{"compound": "rutile GeO2", "space_group": "P42/mnm", "system": "Co on Ge's site, net spin 0 μB at charge -1 and 1 μB at charge -2, in a metastable form at charge -2", "method": "HISS", "remark": "a lower electronic state was found; such values missed their lab check", "emission width at 0 K (hole capture at charge -2) [eV]": 0.70}
{"compound": "Si(001)-2×1 surface terminated by a top layer of Ge, otherwise free of adsorbates", "system": "reaction SiHCl* → SiCl* + H* (decomposition of an adsorbed fragment; the group's H moves to a surface Ge atom that is two bonds from its site) bridging the two atoms of one dimer (Ge and Ge), 2.36 nm² supercell", "method": "rev-vdW-DF2//r2SCAN+rVV10", "remark": "r2SCAN+rVV10 missed its lab check on barriers", "activation barrier [eV]": 0.97, "reverse barrier [eV]": 0.77}
{"compound": "wurtzite GaN", "space_group": "P63mc", "system": "Ca on Ga's site next to a vacancy of Ga, net spin 2 μB at charge -2 and 1 μB at charge -3", "method": "DFT-HSE06", "remark": "one charge is never the lowest (negative U); the pair isn't bound at some charges; such values missed their lab check", "emission width at 0 K (electron capture at charge -2) [eV]": 0.41, "emission width at 0 K (hole capture at charge -3) [eV]": 0.33}
{"compound": "the reaction MoF6* → MoF5* + F* on Si-terminated tetragonal MoSi2(112) precovered with 14.5 F per nm²", "system": "1.24 nm² cell", "method": "harmonic transition-state theory on rev-vdW-DF2", "remark": "this method missed its lab check on clean surfaces' barriers; the layer has a lower arrangement that the search missed; the surface itself rearranges; counts from the reactant's rearranged layer; the top may be too high, as its layer is in a higher form than the reactant's; may include a further rebuilding of the surface; any barrier to entering the layer is left out; no saddle was found on the path", "log10 of the reaction probability per collision from the gas (300 °C, if the layer doesn't block it)": -0.5}
{"compound": "amorphous In-Ga-Zn oxide (In:Ga:Zn = 3:1:1)", "system": "Zn atom (bonded to 5 O at 1.92 to 2.23 Å), defect-free, quenched sample 7", "method": "DFT-r2SCAN", "remark": "such values missed their lab check; a learned potential made the glass", "quadrupole coupling C_Q of ⁶⁷Zn [MHz]": -27.8, "field-gradient asymmetry η": 0.34}
{"compound": "F-modified Ge(100) (15.6 F atoms/nm² added to the clean p(2×2) buckled-dimer surface)", "system": "recoil ejection of GeF3 from the surface, center-of-mass impulse on GeF3 along the outward normal, with its Ge atom 1.12 Å below the highest atom and 1 Ge-Ge bond to the substrate, cell area 1.28 nm², T = 0 K", "method": "RPBE on r2SCAN geometries", "remark": "the same calculation in r2SCAN missed its lab check on differences between elements' cohesive energies", "frozen-atom removal energy (to take neutral GeF3 far away with every atom frozen) [eV]": 1.73}
{"compound": "single Al adatom at an A step (with a square microfacet) of Rh(111)", "method": "r2SCAN+rVV10", "remark": "this method missed its lab check on barriers; the slab's magnetism may be an artefact", "hopping barrier on the upper terrace [eV]": 0.204, "hopping barrier along the step's foot [eV]": 0.606, "barrier for descending the step by a hop, from its upper edge [eV]": 0.459, "Ehrlich-Schwoebel barrier by a hop (descent saddle less terrace saddle) [eV]": 0.433, "barrier for descending the step by exchange, from its upper edge [eV]": 0.402, "Ehrlich-Schwoebel barrier by exchange (descent saddle less terrace saddle) [eV]": 0.377}
{"compound": "the aqueous cleavage of the Si-O bond of Si(OH)3-OC2H5 (a cluster model of deposited SiO2) by water (helped by H3PO4)", "system": "3 further explicit waters, etchant at 1 mol/L, associative path", "method": "PBE0-D3(BJ)/SMD//B3LYP-D4", "remark": "this method missed its lab check", "Gibbs energy barrier at 25 °C (largest rise from the reactants or any minimum reached first) [kJ/mol]": 67.3, "log10 of the Eyring rate per bond in s⁻¹ (25 °C, 1 mol/L of etchant)": 1.0}
{"compound": "a-In–Ga–Zn–O with cation ratio In:Ga:Zn = 1:2:1", "system": "O atom (bonded to 1 Ga and 2 Zn; 1.94 Å from the defect) at interstitial H (charge -1; as a hydroxyl; nearest metals Ga at 2.3 Å, Ga at 2.3 Å, Zn at 2.8 Å, Zn at 3.0 Å and In at 3.0 Å)", "method": "LAK on r2SCAN geometries", "remark": "such values missed their lab check; a learned potential made the glass; metals trap two of the electrons, and in HSE06 such forms are almost never as stable as charge +1; includes a lasting rearrangement of the glass", "quadrupole coupling C_Q of ¹⁷O [MHz]": 5.09}
{"compound": "non-polar orthorhombic (Pbcn) HfO2 with Y on 6.25% of the cation sites and compensating vacancies on 1.56% of the O sites, with the dopants filling adjacent cation planes in turn, normal to the polar phase's c axis", "system": "unstrained Hf30Y2O63 supercell", "method": "DFT-PBEsol", "shortest edge of the pseudocubic cell [Å]": 4.953, "middle edge of the pseudocubic cell [Å]": 5.199, "longest edge of the pseudocubic cell [Å]": 5.661}
{"compound": "a-GaZnO (Ga:Zn = 1:1)", "system": "Ga atom (with a share of the trapped electrons; neighbours O at 1.87, 1.93 and 1.95 Å; nearest metal Ga at 2.49 Å; 1.63 Å from the defect) at an O vacancy (charge 0; the missing O was bonded to 2 Ga and 2 Zn; nearest metals Ga at 1.2 Å, Ga at 1.6 Å, Zn at 2.4 Å, Zn at 2.4 Å and Zn at 3.4 Å)", "method": "HSE06 ΔSCF on r2SCAN geometries", "remark": "not checked against measurements; a learned potential made the glass", "core-level Ga 2p binding-energy shift (relative to its element's mean in the defect-free film) [eV]": -0.25}
{"compound": "MgO", "system": "vacancy–N complex (v_{Mg}–N_{O}), charge 0, spin 1/2, about Cs symmetry, nucleus: O with 5 Mg at 1.99 to 2.06 Å, 2.99 Å from the atom with the most spin", "method": "DD-PBE0 on HSE06 geometries", "remark": "this charge is never the stable one", "isotropic ¹⁷O hyperfine coupling a [MHz]": -8.52, "axial ¹⁷O hyperfine coupling b (A∥ = a + 2b) [MHz]": -3.58, "quadrupole coupling eQVzz/h of ¹⁷O [MHz]": 1.24, "net spin on the atom (in its Voronoi cell) [electrons]": 0.020}
{"compound": "a shorted capacitor of monoclinic (P21/c) HfO2 (001) between O-ended RuO2(100) electrodes", "system": "8 cation planes thick, clamped to the polar phase's lattice, twofold axis a along the polar phase's long axis, rutile RuO2 strained to fit the film, single domain, at the narrower of its two interfaces", "method": "r2SCAN+rVV10", "remark": "not checked against measurements; an electrode reconstructed; an interface reacted; the film reconstructed here", "distance from the film's outermost cations to the electrode's first plane [Å]": 1.66, "buckling of the electrode's first plane [Å]": 0.89, "Bader charge of the nearer half of the electrode [e/nm²]": -1.47, "mean Bader charge of the film's outermost O [e]": -1.13, "greatest height of the film's O beyond its outermost cations [Å]": 2.05}
{"compound": "heavily doped ZnTe (F-43m) with 1.56% substitution of Te by Br ([Br] = 2.8×10²⁰ cm⁻³)", "system": "periodic doping, neutral charge state, lattice vectors held at pristine r2SCAN+rVV10 values, SOC off", "method": "TASK on r2SCAN geometries", "remark": "the same calculation in HSE06 missed its lab check", "rise of the absorption edge (undoped host with as many electrons in rigid bands) [eV]": 0.432, "optical effective mass (undoped host with as many electrons in rigid bands) [m_e]": 0.251, "unscreened plasma energy (undoped host with as many electrons in rigid bands) [eV]": 1.24}
{"compound": "amorphous Ga-Zn oxide (Ga:Zn = 1:5)", "system": "O atom (bonded to 4 Zn at 1.95 to 2.01 Å), defect-free, quenched sample 3", "method": "HSE06 on r2SCAN geometries", "remark": "such values missed their lab check; a learned potential made the glass", "quadrupole coupling C_Q of ¹⁷O [MHz]": -2.66}
{"compound": "clean InP(110) surface", "system": "etch step SF4(g) → 2 F (each on 1 In) + SF2 (on 1 P) (SF4 breaking its S-F bond), 1.47 nm² surface cell", "method": "transition-state theory on RPBE//r2SCAN+rVV10", "remark": "not checked against measurements; the saddle may be that of another motion", "log10 of the rate of crossing the barrier in s⁻¹ (from the gas at 1 Torr, per free site, 250 °C)": -1.2, "log10 of the rate of crossing the barrier in s⁻¹ (from the gas at 1 Torr, per free site, 600 °C)": -0.2, "log10 of the rate constant of crossing the barrier in s⁻¹ (from the start of the path, 25 °C)": 8.2}